Calculated properties

Formula	Symmetry	Case	Method	Remark	Result
reaction Cu(acac)2* → Cu(CH3C(O)CHC(CH2)O)(acac)* + H* on Al-terminated θ-CuAl2(001) precovered with 2.7 C2H5 per nm²	-	1.83 nm² cell, acac: acetylacetonate	harmonic transition-state theory on optB88-vdW//rev-vdW-DF2	the same calculation in rev-vdW-DF2 missed its lab check on clean surfaces' barriers; the surface itself rearranges; it may split as it lands; may be too fast, as any rise to the separated fragments isn't counted	200 °C forward rate constant, log10(k/s⁻¹) 3.1; 300 °C forward rate constant, log10(k/s⁻¹) 4.8; 400 °C forward rate constant, log10(k/s⁻¹) 6.1
rearranged bare monoclinic ZrO2(001) after replacement of 5.6 O/nm² with 2 Cl each	-	reaction O(surface) + Cl2(g) → 2 Cl(surface) + 1/2 O2(g), 1.07 nm² cell	RPBE//r2SCAN+rVV10	not checked against measurements; a rebuilt layer, which a real surface needn't reach	coverage-averaged reaction energy, 0 → this coverage -0.14 eV
ScF3(100) at its sixfold site	-	reaction Sc(NMe2)* + F* + Ga(NMe2)3(g) → Sc(NMe2)2* + GaF(NMe2)2(g) at a top Sc atom (originally bonded to 6 F), 1.62 nm² cell	RPBE//r2SCAN+rVV10	not checked against measurements; a state may be metastable	reaction energy of the ligand's uptake 1.12 eV
a 6-atom Rh cluster on α-cristobalite SiO2(101) with 4.9 NH2 per nm²	-	lowest form found, unreacted with the surface	GGA-PBEsol	the same calculation in r2SCAN+rVV10 missed its lab check; may include a change of the surface itself; rests on an intact structure that is metastable against reacting with the surface; the program warned about an electronic state; the surface is metastable, as it has a lower form	fragmentation energy into adsorbed clusters of 3 and 3 atoms 3.04 eV
Mo-site Pb in free-standing 2H-MoS2 single layer	-	-	dielectric-dependent range-separated hybrid r2SCAN	-	lowest-energy charge state for a mid-gap Fermi level 0.00 e; maximum stable charge state 1 e; minimum stable charge state -2 e
ferroelectric o-phase (Pca21) Hf0.5Zr0.5O2 (001) layer between two grounded O-terminated IrO2 (100) contacts	-	8 cation planes thick, ordered alloy, rutile IrO2 strained to fit the film, abrupt single-domain model, polarization counted from cubic fluorite, with 1 O added for each outermost cation at its top interface, polarized away from the top interface, at the interface that the polarization points away from	r2SCAN+rVV10	not checked against measurements; the film became distorted at an interface; the film reconstructed here	area density of O···O contacts spanning the film–electrode interface 3.8 per nm²; shortest contact length between film O and electrode O atoms 1.43 Å; average length of contacts between film O and electrode O atoms 1.45 Å; O(film)–Ir(electrode) contacts per unit interface area 7.6 per nm²; minimum distance between O in the film and Ir in the electrode 1.85 Å; interatomic distance averaged over O(film)···Ir(electrode) contacts 1.95 Å
HfO2	Pca21	N on O's site next to Ta on Hf's site, charge +2, at a 3-fold site of O, C1 symmetry	r²SCAN	-	N–O bond length at the defect 1.550 Å; total spin moment m_spin 0 Bohr magnetons
InP (indium monophosphide)	F-43m, No. 216	In recoil, bonded to 4 P, 144-atom cell at 0 K, kicked along [0.27 -0.77 1], 48° from pointing at a bonded neighbour, on a line that passes 1.0 Å from the In atom 4.0 Å ahead	r2SCAN molecular dynamics	not checked against measurements	threshold displacement energy for any permanent damage 15.0 eV; threshold displacement energy for Frenkel pair formation (not necessarily involving the struck atom) 15.0 eV
wurtzite polymorph of Zn0.67Mg0.33O with Se substituting for 4.17 of every 100 anions	-	stress-free, one quasi-random Zn32Mg16O46Se2 cell, single domain	GGA-PBEsol	not checked against measurements	stiffness coefficient C11 189 GPa; stiffness coefficient C12 109 GPa; stiffness coefficient C13 97 GPa; stiffness coefficient C33 179 GPa; stiffness coefficient C44 40 GPa
amorphous multicomponent oxide with In, Ga and Zn cations in a mole ratio of 1:3:6	-	O atom (bonded to 1 Ga and 2 Zn; 3.61 Å from the defect) at an O vacancy holding one H (charge +1; as H on metal; the missing O was bonded to 2 Ga and 1 Zn; nearest metals Ga at 1.8 Å, Ga at 1.8 Å, Zn at 2.6 Å, Zn at 3.2 Å and Ga at 3.4 Å)	HSE06 on r2SCAN geometries	such values missed their lab check; a learned potential made the glass	¹⁷O QCC (C_Q) 4.48 MHz
OsSi (osmium monosilicide)	Pm-3m, No. 221	isolated [111] wire in vacuum, 0.44 nm in diameter,, 6 atoms per repeat, as Os3Si3	r²SCAN	magnetic here, unlike the bulk, perhaps spuriously	maximum magnetic moment per atomic site 1.02 Bohr magnetons; min. on-site moment μ_min (negative if antiparallel to μ_max) -0.06 Bohr magnetons; net total of the atom-resolved magnetic moments (6-atom cell) 2.86 Bohr magnetons
an extra O atom in amorphous Ru72B28	-	mean over cells, without zero-point energy	RPBE on rescaled r2SCAN geometries	not checked against measurements; a most stable site has a host atom moved to another place, and a lower one may have been missed; an unconverged hop may be higher; leaves out a cell with no converged saddle; for H in metallic glasses such barriers are mostly above the measured ones; a learned potential made the glass	diffusion barrier 1.59 eV
4H-carborundum	P6_3mc, No. 186	P_Si–Be_Si, 4H polytype, charge 0, spin 1/2, on the hexagonal site of Si and the quasi-cubic site of Si, about C1 symmetry, nucleus: Si with 4 C at 1.86 to 1.90 Å, 1.86 Å from the atom with the most spin, the 2nd highest in isotropic coupling's size of 3 such	PBEsol on HSE06 geometries	the isotropic part lacks core polarization	isotropic hyperfine interaction with the ²⁹Si nucleus 16.5 MHz; ²⁹Si anisotropic HFCC A_aniso (A∥ = A_iso + 2A_aniso) 0.32 MHz
net deposition reaction MoBr4(g) + 10/3 SiH3N(CH3)2(g) = MoSi2(s) + 4/3 SiHBr3(g) + 10/3 CH3NCH2(g) + 6 H2(g)	-	-	CCSD(T) with measured sublimation enthalpies and rev-vdW-DF2's formation energy of the solid	-	ΔrH(298 K) -0.61 eV
Rh	Fm-3m	randomly placed Zr atoms on Rh sites, 5.8 per 100 lattice sites	GGA-PBEsol	-	d_min(Zr–Zr) 2.95 Å; minimum Zr–Rh nearest-neighbor distance 2.58 Å; d_min(Rh–Rh) 2.59 Å
ordered Mg0.5Zn0.5O	Pmc2_1, No. 26	Mo_i, an ordered alloy, in the growth that favours it most, with chemical potentials relative to the elements of -0.15 eV for Mo	r2SCAN with HSE06 band edges	a lower state may be missing; the host itself is unstable; the chemical potentials are unsure; an unsure finite-size correction; not checked against measurements	formation energy in the +3 charge state with the Fermi level at the valence band maximum -1.97 eV; formation energy in the +2 charge state with the Fermi level at the valence band maximum -0.06 eV; ΔHf (EF = E_VBM + Eg/2) 3.81 eV